First-principles data

The (11-20) facet of Pb4SSe2Te (#160) (8.7 Å film) was studied in HSE06, where its ⟨dNN⟩ equals 2.834 Å, its vertical distance between the film's topmost and bottommost nuclei equals 7.053 Å and its minimum nearest-neighbour distance equals 2.726 Å.

Within PBEsol, a (001)-oriented slab of VFe2Pt2 (about 8 Å thick ({110} on the underlying tetragonal axes), with Ni for the outermost Pt) (remark: doubtful) is found to have a ⟨dNN⟩ of 2.444 Å, a height difference Δz between the highest and lowest atoms of 6.938 Å and a distance from a substituted site to the nearest host atom in the film of 2.363 Å.

The (1 1 0) facet of MgNbZn2 (#123) (8.3 Å film) was studied in r²SCAN, where its ⟨dNN⟩ equals 2.751 Å, its vertical distance between the film's topmost and bottommost nuclei equals 6.902 Å and its minimum nearest-neighbour distance equals 2.704 Å.

The (110) surface of Sc2O (I41/amd) (10.8 Å film) was studied in r²SCAN, where its ⟨dNN⟩ equals 2.139 Å, its vertical distance between the film's topmost and bottommost nuclei equals 9.322 Å and its minimum nearest-neighbour distance equals 2.072 Å.

A (110)-oriented slab of Au2Al (about 10 Å thick, with Hg for the outermost Au) was studied in PBEsol, where its ⟨dNN⟩ equals 2.584 Å, its height difference Δz between the highest and lowest atoms equals 10.14 Å and its distance from a substituted site to the nearest host atom in the film equals 2.838 Å.

Within HSE06, the (10-11) facet of ZrGe2O6 (#162) (12.4 Å film) is found to have a ⟨dNN⟩ of 1.863 Å, a vertical distance between the film's topmost and bottommost nuclei of 11.56 Å and a minimum nearest-neighbour distance of 1.782 Å.

Within r2SCAN+D3(BJ), a two-dimensional crystal of HgTeCl (#2) (3 layers) is found to have a ⟨dNN⟩ of 2.622 Å, a height difference Δz between the highest and lowest atoms of 14.78 Å and a mean interlayer distance of 5.761 Å.

The (0 0 1) facet of Lu2TiO5 (#63) (15.4 Å film) was studied in HSE06, where its ⟨dNN⟩ equals 1.999 Å, its vertical distance between the film's topmost and bottommost nuclei equals 13.77 Å and its minimum nearest-neighbour distance equals 1.772 Å.

The (100) surface of CdZn4O5 (I-4) (7.3 Å film) was studied in HSE06, where its ⟨dNN⟩ equals 1.931 Å, its vertical distance between the film's topmost and bottommost nuclei equals 6.722 Å and its minimum nearest-neighbour distance equals 1.866 Å.

The (11-20) facet of Y2CS (#194) (7.3 Å film) was studied in HSE06, where its ⟨dNN⟩ equals 2.408 Å, its vertical distance between the film's topmost and bottommost nuclei equals 5.826 Å and its minimum nearest-neighbour distance equals 2.268 Å.

Within r²SCAN, the (1 0 0) facet of Sc2FeAl4Ge2 (#139) (8.0 Å film) (remark: doubtful) is found to have a ⟨dNN⟩ of 2.554 Å, a vertical distance between the film's topmost and bottommost nuclei of 6.258 Å and a minimum nearest-neighbour distance of 2.404 Å.

Within r²SCAN, the (0 1 0) facet of Au3Sb2 (#72) (22.7 Å film) is found to have a ⟨dNN⟩ of 2.754 Å, a vertical distance between the film's topmost and bottommost nuclei of 20.39 Å and a minimum nearest-neighbour distance of 2.681 Å.

Within r²SCAN, the (1 0 0) facet of Cu5Al2Si (#139) (7.5 Å film) is found to have a ⟨dNN⟩ of 2.437 Å.

The (1 0 1) facet of Y6In3O2 (#139) (9.1 Å film) was studied in r²SCAN, where its ⟨dNN⟩ equals 2.548 Å, its vertical distance between the film's topmost and bottommost nuclei equals 8.310 Å and its minimum nearest-neighbour distance equals 2.244 Å.

The (1 1 0) facet of SrLa2 (#139) (7.9 Å film) was studied in r²SCAN, where its ⟨dNN⟩ equals 3.613 Å, its vertical distance between the film's topmost and bottommost nuclei equals 6.217 Å and its minimum nearest-neighbour distance equals 3.401 Å.

Within r²SCAN, the (0001) facet of Pt2Ag (#164) (14.0 Å film) is found to have a ⟨dNN⟩ of 2.769 Å, a vertical distance between the film's topmost and bottommost nuclei of 11.88 Å and a minimum nearest-neighbour distance of 2.769 Å.